{"compound": "Ge8SSe3Te4", "space_group": "Pm", "method": "HSE06@PBE", "computed band gap [eV]": 0.69}
{"compound": "Zn2SSe", "space_group": "Cm", "method": "PBEsol", "volume [Å³/atom]": 20.8}
{"compound": "CdZn5S6", "space_group": "P3m1", "system": "+3% equibiaxial strain in (0001), other strain components zero", "method": "PBEsol", "energy relative to the unstrained cell [meV/atom]": 17.29, "mean in-plane stress, positive in tension [GPa]": 4.500}
{"compound": "Ni5AuSn2", "space_group": "Amm2", "system": "-3% uniaxial strain along [010]", "method": "PBEsol+SOC", "density of states within about 0.2 eV of the Fermi level [states/eV per atom]": 0.555}